| Compound | Space group | Method | Remark | Excess enthalpy over a mechanical mixture of Pmmm SnGe₂SiO₈ and Pmmm SnHf₂SiO₈ [meV per atom] |
|---|---|---|---|---|
| SnHfGeSiO₈ | Pmmm | DFT-PBE | doubtful: the cell and its end members may not have kept one structure | 50.44 |